{"formula": "Ti on Ru's site in amorphous Ru50Zr50", "case": "mean over sites", "xc": "r2SCAN", "remark": "not checked against measurements; a learned potential made the glass; some hops differ from the host atom's; sites were chosen for an easy hop of the host's atom", "impurity–vacancy binding energy with a neighboring V_Ru (positive values mean attraction) [eV]": -0.44}